Computed values

[SevenNet-0 (machine-learned potential)] PbTi2SnO6 [Amm2, orthorhombic]: shear modulus (Hill average) = 33.10 GPa, Young's modulus (Hill average) = 83.44 GPa, Poisson's ratio (Hill average) = 0.260, longitudinal speed of sound in a polycrystal = 4.114 km/s, transverse speed of sound in a polycrystal = 2.342 km/s, elastic Debye temperature = 319.7 K
[PET-OMat-S (machine-learned potential)] Cd3SnTe4 [I-42m] (remark: doubtful: the cell is unstable against strain in DFT): shear modulus (Hill average) = 6.41 GPa, Young's modulus (Hill average) = 18.01 GPa, elastic constant C11 = 40.37 GPa, elastic constant C12 = 28.25 GPa, elastic constant C13 = 27.36 GPa, elastic constant C33 = 40.70 GPa
[MACE-MPA-0 (machine-learned potential)] Ba3TiS4O [R3m, rhombohedral]: shear modulus (Hill average) = 11.48 GPa, Young's modulus (Hill average) = 31.75 GPa, elastic constant C11 = 69.02 GPa, elastic constant C12 = 47.46 GPa, elastic constant C13 = 30.79 GPa, elastic constant C33 = 56.73 GPa
[PET-MAD-S 1.6 (machine-learned potential)] InAsO3 [R3m, rhombohedral]: shear modulus (Hill average) = 24.83 GPa, Young's modulus (Hill average) = 68.25 GPa, elastic constant C11 = 173.1 GPa, elastic constant C12 = 114.9 GPa, elastic constant C13 = 53.00 GPa, elastic constant C33 = 96.86 GPa
[r2SCAN] Al3GaN4 [P-43m]: shear modulus (Hill average) = 125.7 GPa, Young's modulus (Hill average) = 313.9 GPa, highest zone-centre vibration of the computed cell = 725.8 cm⁻¹, energy of mixing from GaN and AlN in the F-43m structure = 0.169 meV/atom, Poisson's ratio (Hill average) = 0.248, Vickers hardness (empirical estimate) = 18.98 GPa
[PET-MAD-S 1.6 (machine-learned potential)] Mg2LaPtGa [I4mm, tetragonal]: shear modulus (Hill average) = 19.71 GPa, Young's modulus (Hill average) = 54.18 GPa, elastic constant C11 = 89.74 GPa, elastic constant C12 = 64.02 GPa, elastic constant C13 = 60.08 GPa, elastic constant C33 = 100.4 GPa
[PET-OMAD-S (machine-learned potential)] Mo3W5 [Pmm2, orthorhombic]: shear modulus (Hill average) = 112.8 GPa, Young's modulus (Hill average) = 299.2 GPa, Poisson's ratio (Hill average) = 0.326, longitudinal speed of sound in a polycrystal = 5.253 km/s, transverse speed of sound in a polycrystal = 2.667 km/s, elastic Debye temperature = 354.7 K
[GFN1-xTB (tight binding)] MoW3Se12 [R-3, rhombohedral]: shear modulus (Hill average) = 57.98 GPa, Young's modulus (Hill average) = 145.0 GPa, highest zone-centre vibration of the computed cell = 271.7 cm⁻¹, energy of mixing from WSe3 and MoSe3 in the Im-3 structure = -6.541 meV/atom, Poisson's ratio (Hill average) = 0.250, longitudinal speed of sound in a polycrystal = 4.667 km/s